Crystal & Space group & Functional & Average QTAIM charge of K [e] & Average QTAIM charge of Sr [e] & Average QTAIM charge of As [e] \\
\hline
KSrAs & Pnma & r2SCAN+rVV10 & 0.72 & 1.36 & -2.08 \\